Calculated properties

compound, system, functional, remark, result
the reactant complex of the gas-phase oxidative addition Mo(CH2CHCH2)Cp(CO) + CH4 → MoH(CH2CHCH2)(CH3)Cp(CO), singlet, PBE0-D3(BJ)//ωB97X-D3(BJ), not checked against measurements, ΔH_298 with respect to the isolated reactants -27.6 kJ mol⁻¹
"CH3OH(ads) → CH3(ads) + OH(ads) on Cl-covered Mo(110), initial Cl coverage 8.9 atoms nm⁻²", 1.12 nm² cell, r2SCAN+rVV10//rev-vdW-DF2, "not checked against measurements; the layer rearranges into a higher form than its reference, and a lower one may exist", "surface reaction energy ΔE, each adsorbate in its own cell -0.61 eV"
reaction Ti(N(CH3)2)3(Cp)* → Ti(CH3NCH2)(N(CH3)2)2(Cp)* + H* on Si-terminated C54-TiSi2(111) precovered with 17.6 Ti per nm², 1.82 nm² cell, RPBE//rev-vdW-DF2, the program warned about an electronic state; it binds differently on the clean surface, "transition-state destabilization relative to the clean surface, both energies referenced to the gas (positive = less stable) -2.11 eV"
"one adsorbed Os atom at a B-type step (triangular, {111}-like step face) on Os(0001)", -, transition-state theory on PBEsol with r2SCAN+rVV10's prefactor, the same calculation in r2SCAN+rVV10 missed its lab check on barriers, terrace diffusion hop rate per path at 25 °C 0.011 s⁻¹; terrace diffusion hop rate per path at 100 °C 9.4 s⁻¹; terrace diffusion hop rate per path at 250 °C 20000 s⁻¹; terrace diffusion hop rate per path at 400 °C 1.4e+06 s⁻¹
gallium arsenide GaAs, "substitutional oxygen on the arsenic site next to substitutional oxygen on the arsenic site, charge +2, C2v symmetry, local vibrational mode: the highest of 6, shared by the defect's O and O", HSE06 at r2SCAN's lattice, -, "harmonic mode frequency ω (64-site supercell, Brillouin zone sampled at one point) 442 cm-1"
glassy La2Hf2O7, "reaction La-O + HF → La-F + H-O of one molecule with one La-O bond, at one 2.4 Å bond picked as typical, with the attacked La bonded to 7 O, and the leaving O to 1 Hf and 2 La at angles of 100° and 106° to the bond", r2SCAN+rVV10, a learned potential made the glass; other bonds change too; the molecule falls apart with no barrier; the attacked bond doesn't fully break, ZPVE contribution to the reaction energy ΔE_r (w.r.t. the gas-phase reactant and guest-free glass) 0.08 eV
amorphous In-Ga-Zn oxide (In:Ga:Zn = 1:1:2), "O atom (bonded to 1 In, 1 Ga and 2 Zn; 2.44 Å from the defect) at interstitial H (charge -1; as H on metal; nearest metals Ga at 1.7 Å, Zn at 2.2 Å, In at 2.2 Å, Zn at 2.8 Å and In at 3.1 Å)", LAK on r2SCAN geometries, such values missed their lab check; a learned potential made the glass; usually not the lowest form at this charge, ¹⁷O quadrupole coupling C_Q (eQV_zz/h) -1.77 MHz
SiH3CH3* dissociation to SiH2CH3* and H* on the Ni/Si-terminated NiSi(111) surface at a preadsorbed CH3 coverage of 5.2 nm⁻², 1.16 nm² cell, r2SCAN+rVV10//rev-vdW-DF2, not checked against measurements, "surface reaction energy ΔE, each adsorbate in its own cell -0.29 eV"